Computed values

TiSi$_2$ (space group No. 63), Ar interstitial ($\mathrm{Ar_{i}}$), competing low-energy geometry, Ar_Si plus the kicked-out Si in an off-lattice position, Ar coordination: 2 Ti + 7 Si, d(Ar–nearest ideal Si site) = 0.69 Å
functional: RPBE on rescaled r2SCAN geometries
remark: not checked against measurements; the lowest interstitial has a host atom off its site, which may take a high barrier to reach; the small cell strains the interstitial, raising its energy
E − E$_{ref}$ (no ZPE, ref. = most stable site in r2SCAN, with Ar adjacent to 2 Ti + 7 Si and host Si moved off-lattice): 0.07 eV